PBEsol on HSE06 geometries run on alpha-Al2O3 [R-3c], C–O defect pair (C_{Al}–O_{i}), charge +2, spin 1/2, about C1 symmetry, nucleus: Al with 6 O at 1.85 to 1.99 Å, 1.86 Å from the atom with the most spin (remark: the isotropic part lacks core polarization) finished: isotropic ²⁷Al HFCC = -15.9 MHz, ²⁷Al anisotropic hyperfine constant b (A∥ = a + 2b) = 1.22 MHz
r²SCAN on HSE06 geometries run on wurtzite AlN, N self-interstitial, charge 0, spin 1/2, about Cs symmetry, nucleus: Al with 4 N at 1.84 to 1.87 Å, 1.84 Å from the atom with the most spin (remark: the isotropic part lacks core polarization) finished: isotropic ²⁷Al HFCC = -23.2 MHz, ²⁷Al anisotropic hyperfine constant b (A∥ = a + 2b) = -0.63 MHz